Simulation summary

1. amorphous InGaZnO4 of low density (5.53 g/cm³), O atom (neighbours Zn at 1.98 Å (which has 4 O), Zn at 2.04 Å (3 O), In at 2.13 Å (4 O), In at 2.28 Å (5 O); 3.39 Å from the defect) at an O vacancy (charge +1; the missing O was bonded to 1 Ga and 2 Zn; nearest metals Ga at 1.6 Å, Zn at 1.9 Å, Ga at 3.0 Å, Zn at 3.2 Å and Ga at 3.7 Å): LAK on r2SCAN geometries (remark: not checked against measurements; a learned potential made the glass; this form is never the stable one in HSE06) isotropic ¹⁷O hyperfine coupling -52.6 MHz, principal ¹⁷O hyperfine value (smallest in size) -43.0 MHz, principal ¹⁷O hyperfine value (middle in size) -43.1 MHz, principal ¹⁷O hyperfine value (largest in size) -71.8 MHz
2. amorphous SiO2 of low density, one Xe atom, at one cell's lowest site, centred 3.72 Å from the nearest atom of the undisturbed glass, closest contact Xe to O 3.74 Å: r2SCAN on r2SCAN+rVV10 geometries (remark: not checked against measurements; the glass is a bond-switching model) solution energy (from the free gas, negative if bound) -0.10 eV